Computed values

* monoclinic V$_{2}$MgCu$_{2}$O$_{8}$ in P2$_{1}$/c: HSE06 hybrid DFT maximum absolute site-projected moment within Cu spheres 0.75 μ_B
* orthorhombic MoScB$_{2}$ in Amm2: r2SCAN meta-GGA second-order elastic constant C$_{44}$ 186 GPa, second-order elastic constant C$_{55}$ 182 GPa, second-order elastic constant C$_{66}$ 216 GPa
* C12H8O4 in P-1: r2SCAN+rVV10 average C Bader charge 0.26 e, average H Bader charge 0.23 e, average O Bader charge -1.24 e
* hexagonal Ga$_{3}$Au$_{2}$PdMg$_{3}$ in P$\bar{6}$2m: r2SCAN meta-GGA reflectance dip wavelength 560 nm, reflectance R(λ$_{dip}$) 53 %
* orthorhombic IrTbGe in Pnma: r2SCAN meta-GGA reflectivity at 450 nm 41 %, reflectivity at 550 nm 42 %, reflectivity at 633 nm 41 %, reflectivity at 650 nm 42 %
* Ni4PdAlP in P4/mmm: r2SCAN meta-GGA average Ni Bader charge -0.11 e, average Pd Bader charge -1.16 e, average Al Bader charge 1.93 e, average P Bader charge -0.34 e
* orthorhombic Ba$_{5}$B$_{3}$O$_{9}$CN in C222$_{1}$: r2SCAN meta-GGA per-atom electron population of the occupied Ba(5p) states 5.9, occupied Ba 5p band center relative to the valence band maximum -10.86 eV, per-atom electron population of the occupied B(2p) states 1.1, occupied B 2p band center relative to the valence band maximum -3.79 eV, per-atom electron population of the occupied C(2p) states 2.5, occupied C 2p band center relative to the valence band maximum -3.46 eV
* Ni3AuGa2 in P4/mmm: r2SCAN meta-GGA imaginary part of the interband dielectric function at 3 eV 6.7, imaginary part of the interband dielectric function at 5 eV 8.2
* YIrSi2 in Immm: r2SCAN meta-GGA volume 17.7 Å^3/atom
* monoclinic InSc$_{2}$K$_{3}$O$_{6}$ in C2/m: r2SCAN shifted to the HSE06 gap refractive index at 589 nm normal to the ab plane 1.84, index of refraction for b-polarized light (589 nm) 1.93, refractive index n along [100] at λ = 589 nm 1.93
* rhombohedral Na$_{4}$Fe$_{2}$P$_{3}$O$_{12}$ in R$\bar{3}$c: HSE06 hybrid DFT computed direct band gap 0.41 eV
* monoclinic InNi$_{2}$Zr$_{2}$Sb in Pm: r2SCAN meta-GGA per-atom electron population of the occupied Zr(4d) states 3.1, occupied Zr 4d band center relative to the valence band maximum -2.07 eV, per-atom electron population of the occupied Ni(3d) states 8.8, occupied Ni 3d band center relative to the valence band maximum -2.13 eV, per-atom electron population of the occupied In(5s) states 1.2, occupied In 5s band center relative to the valence band maximum -5.82 eV
* orthorhombic Rh$_{6}$Mg$_{5}$Y in Cmmm: r2SCAN meta-GGA C$_{abs}$/V of a small sphere in water (400–700 nm) 23 μm²/μm³, C$_{abs}$/V of a small sphere in water (700–1350 nm) 6.4 μm²/μm³
* orthorhombic PtRbCs$_{2}$O$_{2}$ in Pnnm: r2SCAN+rVV10 volume 26.6 Å^3/atom
* FrCmSe4 in P4/nbm: r2SCAN+rVV10 energy above the ground-state hull 0.0 meV per atom, D$_{calc}$ 7.11 g/cm^3, M$_{tot}$ 0.00 μB per formula unit, E$_{form}$ (SOC) -1.295 eV per atom
* Tc3P in I-42m: r2SCAN meta-GGA plasma frequency 1.83 eV, √⟨v_F²⟩ 1.62 ×10⁵ m/s, product of resistivity and mean free path 26.6 ×10⁻¹⁶ Ω m², lowest free-carrier plasma energy 1.70 eV, max. plasma freq. 2.06 eV, resistivity–mean free path product along the best axis 22.4 ×10⁻¹⁶ Ω m²